First-principles data

Ti3ON2 (space group Immm); r²SCAN; net magnetic moment μ: 0.00 μB/atom
orthorhombic ordered Ba0.5Sr0.5TiO3 (space group Pmm2); r²SCAN; net magnetic moment μ: 0.00 μB/atom
Pd5HgSe (space group P4/mmm); r²SCAN; net magnetic moment μ: 0.00 μB/atom
orthorhombic Au1 Na1 (space group Cmcm); r²SCAN; net magnetic moment μ: 0.00 μB/atom